Calculated properties

When PbDy4Te3 (space group Cmmm, orthorhombic) is calculated with r2SCAN (remark: 4f levels left out), the calculated bandgap energy is 0.00 eV. When VHSe2 (space group R3m, rhombohedral) is calculated with r²SCAN+rVV10, the heat of formation is -0.61 eV/atom. When LiCr2P5O16 (space group Pc) is calculated with r²SCAN+U (remark: the magnetic order is undecided), the net magnetic moment μ is 0.00 μ_B/atom. When CaS3O10 (space group P21/c) is calculated with r2SCAN, the ρ is 2.55 g/cm3, the decomposition energy ΔEd (compound minus competing phases) is -19 meV/atom and the cohesive energy is 4.52 eV/atom. We ran r2SCAN on CaTi2N3 (space group P-3m1, trigonal) (rich: N) and found that its surface energy γ of the lowest-energy face in its most stable termination at the nitrogen-rich limit is 1.03 J/m² and its WF of the most easily formed facet in its most stable termination at the nitrogen-rich chemical potential limit is 2.37 eV. We ran r2SCAN on Lu4MnS7 (space group C2/m) and found that its bulk modulus is 75 GPa. When La17FeSn6O36 (space group P1, triclinic) is calculated with HSE06, the calculated bandgap energy is 2.95 eV. We ran r2SCAN on GdYAl4 (space group F-43m) and found that its rigidity modulus is 69 GPa and its modulus of elasticity in tension is 162 GPa. We ran PBEsol on the (21-31) surface of YRu3Si2 (space group P6/mmm) and found that its E_surf is 2.15 J/m². We ran HSE06 on GeSiO4 (space group Cmcm, orthorhombic) and found that its calculated minimum vertical gap between the valence and conduction bands is 4.66 eV, its calculated band-gap energy (incl. SOC) is 4.49 eV, its ρ is 4.51 g/cm3 and its decomposition energy ΔEd (compound minus competing phases) is 182 meV/atom. When AgZn2O(BO3) (space group P21/c, monoclinic) is calculated with HSEsol, the calculated minimum vertical gap between the valence and conduction bands is 2.65 eV, the calculated band-gap energy (incl. SOC) is 2.59 eV, the ρ is 4.80 g/cm3 and the decomposition energy ΔEd (compound minus competing phases) is 86 meV/atom. We ran r2SCAN on VCr2C (space group Cmcm) and found that its average volume per atom is 9.9 Å³ per atom. When LuCuS2 (space group P3m1, trigonal) is calculated with r2SCAN, the rigidity modulus is 40 GPa and the modulus of elasticity in tension is 103 GPa. We ran HSE06 on Ag2MgSnSe4 (space group I-4, tetragonal) and found that its calculated minimum vertical gap between the valence and conduction bands is 1.30 eV and its calculated band-gap energy (incl. SOC) is 1.24 eV. When a La2IrGe2(001) slab (space group C2/m, monoclinic) is calculated with r2SCAN, the workfunction is 3.00 eV. We ran HSE06 on NbAsO4 (space group Pnna, orthorhombic) and found that its heat of formation is -2.04 eV/atom. When TlAsSe3 (space group R3m, rhombohedral) is calculated with r²SCAN+rVV10, the ρ is 6.94 g/cm3, the decomposition energy ΔEd (compound minus competing phases) is 109 meV/atom and the cohesive energy is 2.82 eV/atom. We ran r²SCAN+rVV10 on HfRh4In3 (space group P4/mmm, tetragonal) and found that its net magnetic moment μ is 0.00 μ_B/atom. We ran HSE06+D3 on defect chalcopyrite CdAl2Te4 (space group I-4) and found that its net magnetic moment μ is 0.00 μ_B/atom. We ran r2SCAN on a Sc3CoC4(112) slab (space group Immm, orthorhombic) and found that its E_surf is 1.66 J/m². When BiScS2 (space group C2/c, monoclinic) is calculated with r²SCAN+rVV10, the elongation of the Wulff polyhedron is 1.04, the particle flatness (Wulff model) is 1.017, the area fraction of the dominant facet family in the Wulff shape is 28 %, the average surface energy γ_avg of the Wulff particle is 0.58 J/m², the formation energy ΔEf for a 5 nm crystallite is -1.320 eV/atom and the sphericity of the Wulff shape is 0.90. We ran r²SCAN+rVV10 on a Mg3Te2Se(101) slab (space group Cc, monoclinic) and found that its E_surf is 0.51 J/m². When Hf2Sb3Te (space group Pnnm) is calculated with r²SCAN+rVV10, the average volume per atom is 24.3 Å³ per atom. When Sr2La8Si5CO26 (space group P1) is calculated with r2SCAN, the ρ is 5.30 g/cm3, the decomposition energy ΔEd (compound minus competing phases) is 26 meV/atom and the cohesive energy is 6.76 eV/atom.